Simulation summary

Within DD-r²SCANH with spin-orbit coupling, Cu$_2$Ga$_2$Te$_3$Se (C2) is found to have a theoretical band gap of 1.08 eV.

Within HSE06 hybrid DFT, RbBi$_3$O$_4$I$_2$ (Amm2) is found to have a theoretical band gap of 2.59 eV.

Na$_2$Au$_3$Bi$_5$ (Ibam) was studied in r²SCAN+rVV10, where its theoretical band gap equals 0.00 eV.

Na2MoO4 (Fd-3m) was studied in HSE06 hybrid DFT, where its theoretical band gap equals 6.14 eV. In the lab, it shows an optical gap of 4.57 eV (absorption edge from [F(R)hv]^2 plot, UV-Vis diffuse reflectance).

PbZr$_8$Ge$_7$O$_{32}$ (I$\bar{4}$) (spin polarization neglected) was studied in HSE06 hybrid DFT, where its theoretical band gap equals 4.61 eV.

Within r2SCAN meta-GGA, BaZn$_2$P$_2$ (P$\bar{3}$m1) is found to have a theoretical band gap of 0.88 eV.

Within HSE06 hybrid DFT, Ba$_2$GeP$_2$ (P2$_1$/c) is found to have a theoretical band gap of 0.94 eV.

Within HSE06 hybrid DFT, GaSiO$_3$ (P2$_1$) is found to have a theoretical band gap of 1.66 eV.

Within HSE06 hybrid DFT, Bi$_2$OF$_4$ (C2/c) is found to have a theoretical band gap of 5.70 eV.

HfZr$_3$O$_8$ (P$\bar{1}$) was studied in DD-r²SCANH with spin-orbit coupling, where its theoretical band gap equals 6.05 eV.

Within HSE06 hybrid DFT, Y$_2$SiO$_5$ (C2/c) is found to have a theoretical band gap of 6.17 eV.

Cu$_2$ZnSiTeSe$_3$ (Cm) was studied in r²SCAN+rVV10, where its theoretical band gap equals 0.70 eV.

Ag$_2$VO$_2$(AsO$_4$) (P$\bar{1}$) was studied in HSE06 hybrid DFT, where its theoretical band gap equals 2.89 eV.

cristobalite-type BAsO$_4$ was studied in r²SCAN+rVV10, where its theoretical band gap equals 5.37 eV.

Within r²SCANh, Bi$_3$InTa$_4$O$_{16}$ (P2) is found to have a theoretical band gap of 4.05 eV.

Zn$_8$MnAl$_{15}$O$_{32}$ (C2/m) was studied in r²SCANh, where its theoretical band gap equals 2.22 eV.

Within an optimally tuned hybrid with spin-orbit coupling, kesterite Ag$_2$ZnSiS$_4$ is found to have a theoretical band gap of 3.41 eV. In experiments on Ag2ZnSiS4 (Pc), the optical gap is 3.28 eV.

Er$_3$OS$_2$F$_3$ (Cc) was studied in DD-r²SCANH (remark: 4f levels left out), where its theoretical band gap equals 3.43 eV.

Within r²SCAN+U, Na$_2$Fe(SO$_4$)F$_3$ (P2$_1$/m) is found to have a theoretical band gap of 2.68 eV.

Within r²SCANh, KCu$_7$In$_8$S$_{16}$ (I$\bar{4}$) is found to have a theoretical band gap of 1.09 eV.

Within r²SCAN+rVV10, MnAlCl6 (C2) is found to have a theoretical band gap of 0.36 eV.

Within r2SCAN meta-GGA, CrB-type MnB is found to have a theoretical band gap of 0.00 eV. Measurements on MnB (Pnma) find a band gap of 0 eV (a metal, no gap).

Within HSE06 hybrid DFT, LiMg$_6$ScO$_8$ (P4/mmm) is found to have a theoretical band gap of 5.99 eV.

Gd16Bi15AlO48 (R3) was studied in HSE06 hybrid DFT, where its theoretical band gap equals 3.77 eV.

chalcopyrite ZnSiAs$_2$ was studied in HSE06 with spin-orbit coupling, where its theoretical band gap equals 1.70 eV. Experiment gives ZnSiAs2 (I-42d) a band gap of 1.7 eV (chalcopyrite, 298 K).

La3AsS6 (Cmc21) was studied in r2SCAN meta-GGA, where its theoretical band gap equals 2.18 eV.

Al$_2$Te$_2$Se (Imm2) was studied in HSE06 hybrid DFT, where its theoretical band gap equals 2.79 eV.

AgCuCdSiTe4 (I-4) was studied in HSE06 hybrid DFT, where its theoretical band gap equals 1.16 eV.

HoMoB4 (Pbam) was studied in HSE06 hybrid DFT (remark: 4f levels left out), where its theoretical band gap equals 0.51 eV.

V4GaAlN2 (P-6m2) (no spin) was studied in r2SCAN meta-GGA, where its theoretical band gap equals 0.00 eV.

Within r2SCAN meta-GGA, NiZr$_{24}$W$_7$N$_{48}$ (Cm) is found to have a theoretical band gap of 0.41 eV.

MgMoTeO6 (P21212) was studied in r²SCAN+rVV10, where its theoretical band gap equals 3.32 eV.